reaction chd* → cyclo[CH2CHCHCHCHCH]* + H* on Si/Ti-terminated Ti5Si3(0001), chd: 1,3-cyclohexadiene by harmonic transition-state theory on optB88-vdW//rev-vdW-DF2 (remark: the same calculation in rev-vdW-DF2 missed its lab check on barriers; the program warned about an electronic state) → log10(kf/s⁻¹) at 200 °C 6.9, log10(kf/s⁻¹) at 300 °C 8.1, log10(kf/s⁻¹) at 400 °C 9.0, log10 of the reverse rate constant in s⁻¹ at 300 °C, per site at unit coverages -1.3, log10 of the reactive sticking coefficient at 300 °C 0.0